DFT results

## rhombohedral BIrO3(10-14) surface (space group R-3c)
r2SCAN results
E_surf: 1.58 J/m2

## rhombohedral Bi4CoRh3Te4(12-32) surface (space group R3), without spin polarization
r²SCAN+rVV10 results
remark: may be polar
E_surf: 1.15 J/m2

## monoclinic (NO)F·4HF(010) surface (space group Cc)
r²SCAN+rVV10 results
E_surf: 0.20 J/m2

## KAgZn2As2Se6 (space group I222), (101) surface
r2SCAN results
remark: perhaps lowered by a distortion
E_surf: 0.27 J/m2

## orthorhombic Ga12N14O2Zn5(010) surface (space group Imm2)
r2SCAN results
E_surf: 0.91 J/m2

## orthorhombic Cu3NaO2(010) surface (space group Ibam)
r2SCAN results
E_surf: 0.44 J/m2

## tetragonal AgHg2O12Sr2V3(110) surface (space group I41/acd)
r2SCAN results
remark: perhaps lowered by a distortion
E_surf: 0.97 J/m2

## monoclinic ordered MgHg0.25Cd0.75ZnAs2(11-2) surface (space group C2/c)
r2SCAN results
E_surf: 0.41 J/m2

## tetragonal AuInTe4Zn2(110) surface (space group I-4)
r2SCAN results
remark: may be polar
E_surf: 0.30 J/m2

## rhombohedral BeOsPt7Si3(01-12) surface (space group R3m)
r2SCAN results
E_surf: 1.92 J/m2

## monoclinic C12GeSi11(010) surface (space group Pm)
r2SCAN results
E_surf: 2.80 J/m2

## CaBi5 (space group P-3m1), (01-11) surface
r2SCAN results
remark: perhaps lowered by a distortion
E_surf: 0.20 J/m2

## orthorhombic Ge2Li3Sn(010) surface (space group Cmmm)
r²SCAN+rVV10 results
E_surf: 0.63 J/m2

## tetragonal As4CuLaTh2(310) surface (space group I-42d)
r2SCAN results
E_surf: 1.16 J/m2

## orthorhombic Ba2GaLaSe2Te3(001) surface (space group Ima2)
r2SCAN results
E_surf: 0.41 J/m2

## hexagonal ordered Hf1.5Zr0.5NbAl(21-30) surface (space group P-6m2)
r2SCAN results
E_surf: 1.96 J/m2

## AuO (space group P42/mmc), (102) surface
r2SCAN results
E_surf: 0.21 J/m2

## cubic AsTe3Tl3(221) surface (space group P213)
r²SCAN+rVV10 results
E_surf: 0.35 J/m2

## NiAs-type MgPo(11-24) surface (space group P63/mmc)
r²SCAN+rVV10 results
E_surf: 0.46 J/m2

## orthorhombic ordered Na0.5Li0.5Ca2SbO(102) surface (space group Pmm2)
r²SCAN+rVV10 results
remark: may be polar
E_surf: 0.86 J/m2

## rhombohedral Cu3GeIn6Se13Tl(10-11) surface (space group R3)
r²SCAN+rVV10 results
remark: perhaps lowered by a distortion
E_surf: 0.51 J/m2

## hexagonal C2CrTc2(20-23) surface (space group P63/mmc), without spin polarization
r2SCAN results
E_surf: 3.35 J/m2

## trigonal C2NZr3(01-12) surface (space group P-3m1)
r2SCAN results
E_surf: 1.64 J/m2

## Ba4PtSb2 (space group I-42d), (211) surface
r²SCAN+rVV10 results
remark: perhaps lowered by a distortion
E_surf: 0.59 J/m2